Calculated properties

formula & system & functional & average AIM (Bader) charge of Hf [e] & average AIM (Bader) charge of O [e] \\
\hline
Pca2₁ HfO₂ & (101) film, equibiaxial strain -2% (tensile positive) & r2SCAN+rVV10 & 2.73 & -1.36 \\